Computed values

With r2SCAN+rVV10, we obtain for Hg<sub>2</sub>GeTe<sub>4</sub> [Pc] a density ρ of 7.16 g/cm3, an energy above the convex hull of competing phases of -14 meV/atom and a cohesive energy of 2.35 eV/atom.
With DFT-r2SCAN, we obtain for LiSr<sub>6</sub>Al<sub>6</sub>TaO<sub>18</sub> [R-3] a magnetic moment per atom of 0.00 μ_B/atom.
Calculations on Li2TaNbRh2In2 [R3m] with DFT-r2SCAN yield a mean atomic volume of 15.7 Å3/atom.
Calculations on Na<sub>2</sub>Sn<sub>2</sub>S<sub>3</sub> [I2<sub>1</sub>3] with DFT-HSE06 yield a calculated smallest valence-to-conduction band separation at the same k-point of 1.62 eV.
With DFT-r2SCAN, we obtain for the (0001) face of hafnium tungstate [P-3m1] a surface energy γ of 0.17 J m-2.
Calculations on Zn<sub>4</sub>Si<sub>10</sub>O<sub>23</sub>F<sub>2</sub> [C2] with DFT-r2SCAN yield a density ρ of 2.87 g/cm3, an energy above the convex hull of competing phases of 28 meV/atom and a cohesive energy of 5.82 eV/atom.
Calculations on the (210) face of ZnGaGeN<sub>3</sub> [Pna2<sub>1</sub>] with DFT-r2SCAN yield a surface energy γ of 1.72 J m-2.
With HSE06, on the structure from r2SCAN+U, of the electrons alone, at long wavelengths, we obtain for columbite-type nickel niobate a real part of the refractive index of 2.229 and a double refraction of 0.114.
Calculations on the (110) face of Sn<sub>5</sub>PoTe<sub>4</sub> [I4mm] with r2SCAN+rVV10 yield a surface energy γ of 0.29 J m-2.
Calculations on CdZn3S4 [P-43m] with DFT-r2SCAN yield a bulk elastic modulus of 73 GPa.
Calculations on Rb<sub>2</sub>NaIn<sub>3</sub>Te<sub>6</sub> [P-3m1] with r2SCAN+rVV10 yield a shear modulus G of 17 GPa and an elastic modulus of 44 GPa.
With r2SCAN+U, we obtain for Ca<sub>2</sub>Ni<sub>3</sub>O<sub>8</sub> [C2/m] a density ρ of 4.44 g/cm3 and an energy above the convex hull of competing phases of 29 meV/atom.
With DFT-HSE06, we obtain for Y2AgInTe4 [R3m] a calculated smallest valence-to-conduction band separation at the same k-point of 1.55 eV.
Calculations on the (110) surface of Dy2RhAg [Fm-3m] with DFT-r2SCAN yield an electron work function of 3.33 eV.
With DFT-r2SCAN, we obtain for MnVO<sub>3</sub> [Cc] a formation energy per atom of -2.36 eV/atom.
With r2SCAN+U, we obtain for ordered NiTa<sub>0.25</sub>Nb<sub>0.75</sub>SbO<sub>6</sub> [P1] (remark: the magnetic order is undecided) a magnetic moment per atom of 0.00 μ_B/atom.
Calculations on Ti<sub>3</sub>Ru<sub>2</sub>OsP<sub>3</sub> [Amm2] with r2SCAN+rVV10 yield a calculated energy band gap of 0.00 eV.
With DFT-r2SCAN, we obtain for magnesium iron hydride [Fm-3m] a formation energy per atom of -0.32 eV/atom. In the lab, Mg2FeH6 (Fm-3m) shows a formation enthalpy of -232.2 kJ/mol, or -0.2674 eV/atom.
With r2SCAN+U, we obtain for Cs<sub>5</sub>NiO<sub>2</sub>(O<sub>2</sub>)<sub>2</sub> [P-1] (remark: the magnetic order is undecided) a maximum local moment m<sub>max</sub> of 0.72 Bohr magnetons, a saturation magnetic polarisation J<sub>s</sub> of 0.04 T, a magnitude of the spin polarisation of the Fermi-level density of states of 99 % and a FM stabilisation energy against the most favourable competing order of 0.0 meV per magnetic atom.
With r2SCAN+U, we obtain for MgMnTi<sub>2</sub>O<sub>6</sub> [R3] a calculated energy band gap of 2.56 eV.
Calculations on MgMo2N2S2 [P-3m1] with DFT-HSE06 yield a magnetic moment per atom of 0.00 μ_B/atom.
Calculations on Zn<sub>3</sub>NiTi<sub>2</sub>O<sub>9</sub> [P3c1] with DFT-r2SCAN yield a formation energy per atom of -2.10 eV/atom.
With HSE06+D3, we obtain for CuSbTeSe [Pnma] a formation energy per atom of -0.16 eV/atom.
With r2SCAN+rVV10, we obtain for rock-salt yttrium monotelluride (anion: Te) an energy change on hydrolysis to give H<sub>2</sub>Te of -0.22 eV per H₂O.
Calculations on the (110) face of CdSb<sub>2</sub> [I4<sub>1</sub>22] with r2SCAN+rVV10 (remark: may be polar) yield a surface energy γ of 0.72 J m-2.
With r2SCAN+rVV10, we obtain for CsScP<sub>2</sub>Se<sub>6</sub> [P2<sub>1</sub>3] a magnetic moment per atom of 0.00 μ_B/atom.
With HSE06 with spin-orbit coupling, we obtain for zirconium diiodide [P6<sub>3</sub>/mmc] a calculated energy band gap of 0.79 eV. As measured, ZrI2 (α (β-MoTe2 type), P21/m) has a band gap of 0.1 eV (approximate, electrical).
Calculations on the (010) face of NaAl<sub>4</sub>W<sub>3</sub>Re<sub>4</sub>O<sub>27</sub> [Pmc2<sub>1</sub>] with DFT-r2SCAN yield an electron work function of 5.53 eV.
Calculations on Fe<sub>3</sub>Ga<sub>2</sub>Te<sub>3</sub> [P-3m1] with DFT-r2SCAN yield a shear modulus G of 15 GPa and an elastic modulus of 39 GPa.
Calculations on the (10-10) face of W<sub>6</sub>Mo [R-3m] with r2SCAN+D4 yield an electron work function of 4.26 eV.
Calculations on Lu3BiMo2O12 [P-1] with r2SCAN+U yield a shear modulus G of 53 GPa and an elastic modulus of 138 GPa.
With DFT-PBEsol, we obtain for lanthanum dititanate [P2<sub>1</sub>] a magnetic moment per atom of 0.00 μ_B/atom.